First-principles data

Crystal & Symmetry & Theory & Remark & Enthalpy of mixing ΔH_mix from the Cmc21 end members Si₂N₂O and Si₂As₂O [meV per atom] \\
\hline
Si₂AsNO & P2₁, #4 & LAK & doubtful: the cell and its end members may not have kept one structure & 184.3 \\